1. Sc4S3 [Cmmm]: DFT (r2SCAN) per cent change in a-axis length for a unit-cell volume change of 1 per cent 0.36, relative change in lattice constant b (%) for a volume expansion of 1% 0.31, percent change in lattice parameter c per 1% change in volume 0.33
2. Ca3Ta2O8 [I41/a]: DFT (r2SCAN) per cent change in a-axis length for a unit-cell volume change of 1 per cent 0.34, percent change in lattice parameter c per 1% change in volume 0.32
3. MnCeGe [P4/nmm]: DFT (r2SCAN) per cent change in a-axis length for a unit-cell volume change of 1 per cent 0.29, percent change in lattice parameter c per 1% change in volume 0.42
4. CuPt-type In0.5Ga0.5P: DFT (r2SCAN) per cent change in a-axis length for a unit-cell volume change of 1 per cent 0.35, percent change in lattice parameter c per 1% change in volume 0.30
5. Mn6HfGe6 [P6/mmm]: DFT (r2SCAN) per cent change in a-axis length for a unit-cell volume change of 1 per cent 0.35, percent change in lattice parameter c per 1% change in volume 0.30
6. Co3Ti2Si [P63/mmc]: DFT (r2SCAN) per cent change in a-axis length for a unit-cell volume change of 1 per cent 0.32, percent change in lattice parameter c per 1% change in volume 0.35
7. barium pernitride [C2/c]: DFT (r2SCAN) per cent change in a-axis length for a unit-cell volume change of 1 per cent 0.35, relative change in lattice constant b (%) for a volume expansion of 1% 0.32, percent change in lattice parameter c per 1% change in volume 0.35
8. manganese tantalate [P42/mnm]: r2SCAN+U per cent change in a-axis length for a unit-cell volume change of 1 per cent 0.39, percent change in lattice parameter c per 1% change in volume 0.23
9. ordered Hg0.5Cd0.25Zn0.25S [I-42m]: DFT (r2SCAN) per cent change in a-axis length for a unit-cell volume change of 1 per cent 0.32, percent change in lattice parameter c per 1% change in volume 0.35
10. CrB-type AlZr: DFT (r2SCAN) per cent change in a-axis length for a unit-cell volume change of 1 per cent 0.42, relative change in lattice constant b (%) for a volume expansion of 1% 0.30, percent change in lattice parameter c per 1% change in volume 0.28
11. WSr2O5 [Pnma]: DFT (r2SCAN) per cent change in a-axis length for a unit-cell volume change of 1 per cent 0.47, relative change in lattice constant b (%) for a volume expansion of 1% 0.28, percent change in lattice parameter c per 1% change in volume 0.25
12. SnGa2MgAs4 [I-42m]: r2SCAN+rVV10 per cent change in a-axis length for a unit-cell volume change of 1 per cent 0.35, percent change in lattice parameter c per 1% change in volume 0.30
13. ordered GeTe0.5Se0.5 [Pm]: r2SCAN+rVV10 per cent change in a-axis length for a unit-cell volume change of 1 per cent 0.55, relative change in lattice constant b (%) for a volume expansion of 1% 0.13, percent change in lattice parameter c per 1% change in volume 0.36
14. ordered Mg0.5Zn0.5S [Pna21]: DFT (r2SCAN) per cent change in a-axis length for a unit-cell volume change of 1 per cent 0.33, relative change in lattice constant b (%) for a volume expansion of 1% 0.34, percent change in lattice parameter c per 1% change in volume 0.33
15. inverse spinel magnesium orthostannate [Imma]: DFT (r2SCAN) per cent change in a-axis length for a unit-cell volume change of 1 per cent 0.38, relative change in lattice constant b (%) for a volume expansion of 1% 0.27, percent change in lattice parameter c per 1% change in volume 0.35
16. KLaO2 [R-3m]: DFT (r2SCAN) per cent change in a-axis length for a unit-cell volume change of 1 per cent 0.22, percent change in lattice parameter c per 1% change in volume 0.56